Computed values

Crystal  Symmetry  Case  Method  Calculated E_gap [eV]
Zn2SSe  P3m1  at 1 GPa  hybrid DFT (HSE06)  2.52
Ba1 Bi1 K1 O6 Ti1  F4̄3m, #216  at 12 GPa  hybrid DFT (HSE06)  2.43
O6 Pb1 Sr1 Ti1 Zr1  P4mm, #99  -  GW (G0W0@PBE)  3.45
Cd1 Cu2 S2 Sn1 Te2  Fmm2, #42  +1% biaxial strain in the (001) plane  HSE06+D3(BJ)-ATM  0.52